First-principles data

With RPBE, we obtain for Sc_Pt in Pt [Fm-3m] (remark: the same calculation in PBEsol missed its lab check) a V_rel of 2.3 Å³, a slope of the defect formation energy versus biaxial strain in the (111) plane (tensile positive) of -25 meV/% and a formation energy change per unit tensile strain under [100] uniaxial stress of -6 meV/%.

With optB88-vdW//rev-vdW-DF2, we obtain for the bond-breaking step that turns adsorbed AlF2I into adsorbed AlF2 plus iodine adatom on Al/Ni-terminated NiAl(110) (remark: the same calculation in rev-vdW-DF2 missed its lab check) a transition-state energy relative to the gas-phase reactant of -1.91 eV.

Calculations on (Mg, Hf)-codoped w-AlN with Mg on 8.33% and Hf on 8.33% of cation sites ((0001) film at +1% biaxial strain, one quasi-random Al40Mg4Hf4N48 cell) with r2SCAN+rVV10 yield an effective CN of Al of 4.0, an average bond length of Al of 1.904 Å, an effective CN of Mg of 4.0, an average bond length of Mg of 2.065 Å, an effective CN of Hf of 4.0 and an average bond length of Hf of 2.047 Å.

Calculations on the gas-phase dissociative electron attachment e⁻ + WMe5 → WMe4 + CH3⁻ with r2SCAN-D4//ωB97X-D3(BJ) (remark: not checked against measurements) yield a thermochemical threshold at 0 K of 1.70 eV.

With RPBE on rescaled r2SCAN geometries, we obtain for the bound vacancy–boron pair in Ru [P6_3/mmc] (vacancies in equilibrium, under 1 bar each of B2H6 and H2, if no compound forms) (remark: not checked against measurements; beyond the dilute limit, so only a formal value) a log10 of the boron solubility (atoms per host atom) at 800 °C of -1.6.

Calculations on Al ad-cluster of 4 atoms on W(110) (lowest heaped or upright form) with r2SCAN+rVV10 yield a min. d(Al–Al), intracluster of 2.52 Å, a shortest distance to a surface W atom of 2.55 Å, a sum of the Hirshfeld spin moments of the cluster atoms of 0.0 μ_B and a cluster/support interaction energy with the isolated cluster kept at its adsorbed geometry (positive for attraction) of 10.54 eV.

With HSE06//r2SCAN+rVV10, we obtain for α-cristobalite SiO2(101) with 4.9 single silanols per nm², after adsorbing 4.9 HF per nm² (1.63 nm² cell) a ΔE_vac vs. the unmodified surface (referenced to the potential deep in the slab) of 1.03 eV.

With r2SCAN+rVV10, we obtain for NH on hydroxylated monoclinic ZrO2(-111) with 4.5 bridging OH per nm² (coverage 0.75 per nm², intact) a length of the shortest adsorbate-to-surface N-Zr bond of 2.23 Å, a length of the shortest adsorbate-to-surface N-O bond of 1.49 Å and a largest N-H bond length change upon adsorption of -0.021 Å.

Calculations on the antiphase boundary on (1 0 0) with displacement vector 1/3[0 0 1] in C11b WSi2 with r2SCAN meta-GGA yield a ΔV/A of 0.12 Å, a minimum Si-Si internuclear distance of 2.54 Å, a closest Si-W approach of 2.48 Å and a minimum W-W internuclear distance of 3.00 Å.

Calculations on the gas-phase dissociative electron attachment e⁻ + Se(OEt) → Se⁻ + OEt with PBE0-D3(BJ)//ωB97X-D3(BJ) (remark: not checked against measurements; a structure keeps a stray imaginary mode) yield a thermochemical threshold at 0 K of 0.32 eV.

With r2SCAN meta-GGA, we obtain for Si on N's site next to a vacancy of N in β-Si3N4 [P63/m] (on the N site with 3 Si neighbours at a mean 1.73 Å and the N site with 3 Si neighbours at a mean 1.74 Å, net spin 1 μB at charge +1 and 0 μB at charge 0, in a metastable form at charge 0) (remark: this method missed its lab check) a (0/+) CTL above the VBM of 1.45 eV and a (0/+) CTL below the CBM of 3.53 eV.

Calculations on a surface Ge atom (bonded to H and 2 Ge, and to C of the adsorbate; 1.4 Å below the adsorbate-free surface's top heavy atom) beside reacted acetylacetone (enol) (inserted into a surface Ge-Si bond) on Si0.5Ge0.5(100) with Si–OH and Ge–H on every dimer, alternating sides along the dimer row (coverage 0.82 per nm²) with PBEsol ΔSCF on r2SCAN+rVV10 geometries (remark: one random arrangement of the alloy; a 3p hole stands in for the 3d one; other products may be lower) yield a binding energy Eb of the germanium 3d5/2 level with respect to the vacuum level of the surface without adsorbates (calibrated to one measured line) of 33.67 eV and a germanium 3d5/2 core-electron binding energy shift (ΔCEBE) from the same level in the substrate of 0.30 eV.

Calculations on polar Pca2₁ Hf0.5Zr0.5O2 with cation-site fractions of 6.25% Ga and 6.25% Ta (stress-free, one quasi-random Hf14Zr14Ga2Ta2O64 cell, single domain, axis 1 the long one and 3 along the polarization as counted from fluorite) with GGA-PBEsol (remark: not checked against measurements) yield a stiffness matrix element C11 of 333 GPa, a stiffness matrix element C22 of 372 GPa, a stiffness matrix element C33 of 374 GPa, a stiffness matrix element C23 of 126 GPa, a stiffness matrix element C13 of 100 GPa and a stiffness matrix element C12 of 128 GPa.

With ωB97X-D3(BJ), we obtain for gaseous RuMe2⁻ (quartet, anion of: dimethylruthenium) (remark: a ground state's spin is unsure) a vibrational zero-point energy of 1.797 eV.

Calculations on interstitial O in CuAu-I ordered InGaAs2 [P-4m2] (an ordered alloy, in the lowest form on its migration path) with r2SCAN meta-GGA (remark: a rival form or path lies close; not checked against measurements) yield a relaxation volume in charge state 0 of 13.4 Å³.

With HISS + transition-state theory with r2SCAN prefactors, we obtain for an O vacancy in amorphous Ga-Zn oxide (Ga:Zn = 2:1) (168-atom sample no. 5) (remark: a learned potential made the glass; not checked against measurements; a lower path may be missing) a common logarithm of the defect's diffusion coefficient in cm² s⁻¹, charge state +2, 100 °C of -25.1, a common logarithm of the defect's diffusion coefficient in cm² s⁻¹, charge state +2, 200 °C of -20.2, a common logarithm of the defect's diffusion coefficient in cm² s⁻¹, charge state +2, 300 °C of -17.1 and a common logarithm of the defect's diffusion coefficient in cm² s⁻¹, charge state +2, 400 °C of -14.9.

With r2SCAN+rVV10//rev-vdW-DF2, we obtain for cyclo[CH(SiH3)CHCHCHCH]_ads → Cp_ads + SiH3_ads on the Si-terminated (011) facet of RhSi (MnP prototype, cell axes b < a < c) (remark: the same calculation in rev-vdW-DF2 missed its lab check; a pose with a barely broken bond is lower; it probably has a faster way to split; only an estimate, as no saddle converged) a transition-state energy relative to the adsorbed reactant of 0.43 eV.

Calculations on a Ga atom (bonded to 4 O; 3.86 Å from the defect) at an O vacancy (charge 0; the missing O was bonded to 1 In, 1 Ga and 1 Zn; nearest metals Zn at 2.2 Å, In at 2.2 Å, Ga at 2.6 Å, Zn at 3.2 Å and Zn at 3.3 Å) in a-InGaZnO4 at a low density of 5.53 g/cm³ with LAK on r2SCAN geometries (remark: such values missed their lab check; a learned potential made the glass; it may ionize in a larger cell) yield a ⁷¹Ga QCC (C_Q) of 19.5 MHz.

Calculations on a single Pt adatom at a close-packed step of Mo(110) with transition-state theory on RPBE with r2SCAN+rVV10's prefactor (remark: the same calculation in r2SCAN+rVV10 missed its lab check on barriers) yield a per-path rate constant for adatom hopping on the terrace at 25 °C of 1200 s⁻¹, a per-path rate constant for adatom hopping on the terrace at 100 °C of 74000 s⁻¹, a per-path rate constant for adatom hopping on the terrace at 250 °C of 8.2e+06 s⁻¹ and a per-path rate constant for adatom hopping on the terrace at 400 °C of 1.1e+08 s⁻¹.

With rev-vdW-DF2, we obtain for an antiparallel bilayer of boron phosphide on WS2 sliding from AbA Ba to AbA Cb stacking (sites lettered from the bottom, anions in capitals, strained to a common lattice) (remark: not checked against measurements; sensitive to the choice of valence shells) an interlayer binding energy (in AbA Cb stacking) of 22.44 meV/Å², a sliding barrier (out of AbA Cb stacking) of 28.16 meV per unit cell, a sliding barrier per area (out of AbA Cb stacking) of 3.195 meV/Å², a sliding barrier (out of AbA Ba stacking) of 0.30 meV per unit cell and a peak interlayer shear stress (out of AbA Cb stacking) of 591 MPa.

Calculations on V_O at the 180° (010) domain wall in orthorhombic Pca2_1 HfO2 (with the tetragonal pattern reversed and the polar layers in register, which is locally Pbca, at +1% biaxial strain across the polar axis, charge 0, defect at (0.25, 0.25, 0.25) of the non-polar parent's cell, 4-fold O site, one defect per 53 Å² of wall) with r2SCAN+rVV10 (remark: not checked against measurements) yield a defect–domain-wall binding energy (positive = attractive) of 0.006 eV and an absolute energy difference between the two domains of 0.000 eV.

Calculations on atomic F adsorbed on bare tetragonal SrTiO3(001), TiO2-ended (coverage 0.83 per nm²) with r2SCAN+rVV10 (remark: a self-trapped state could be lower; the gap nearly closes, so it's sensitive to the cell and method; the real surface's reconstruction is left out) yield a total Bader charge summed over the adsorbate atoms, net of nuclear charge of -0.64 e, a ΔE_vac on adsorption of 0.54 eV and a size of the Hirshfeld-partitioned spin moment on the adsorbed species of 0.00 μ_B.

With PBEsol on r2SCAN+rVV10 geometries, we obtain for rutile TiO2 with 1 Ti replaced by Ga and 1 interstitial hydrogen in a supercell of 16 formula units (lowest arrangement found, stress-free, space group P1, the ideal rutile cell's axes a ≤ b) (remark: this method missed its lab check; the rutile cell can't hold a distortion that may lower it) a high-frequency dielectric constant along a of 6.86, a b-axis optical permittivity of 6.93 and a clamped-ion dielectric constant in the c direction of 8.24.

Calculations on Cu/Ag(100), single adatom at a close-packed step with transition-state theory on RPBE with r2SCAN+rVV10's prefactor (remark: the same calculation in r2SCAN+rVV10 missed its lab check on barriers) yield a hopping rate per path along the step edge, at its foot, at 25 °C of 7.1e+06 s⁻¹, a hopping rate per path along the step edge, at its foot, at 100 °C of 1e+08 s⁻¹, a hopping rate per path along the step edge, at its foot, at 250 °C of 2.1e+09 s⁻¹ and a hopping rate per path along the step edge, at its foot, at 400 °C of 1.1e+10 s⁻¹.